Task: estimate the hybrid DFT (HSE06) result for rhombohedral Rb3Al2GaBi3H3 (space group R3) (+3% [1-100] uniaxial strain) (remark: doubtful: two programs disagree under PBEsol).
Answer: shortest distance from H to its first shell of neighbours 1.642 Å and longest distance from H to its first shell of neighbours 1.653 Å